formula & system & theory & remark & impurity-induced excess boundary resistance (resistance × area) [fΩ m²] & RA [fΩ m²] & R̄ [%] & areal Landauer conductance [×10¹⁵ S/m²] \\
\hline
Cu at the Σ9 (114)[1-10] symmetric tilt grain boundary in bcc W & substitutional solute on the W site, 2.35 atoms nm⁻² & PBEsol + Landauer transport & the same calculation in r2SCAN missed its lab check on pure metals' clean boundaries; the functionals differ widely on the added resistance; may not be converged & 0.010 & 1.24 & 54.1 & 0.4369 \\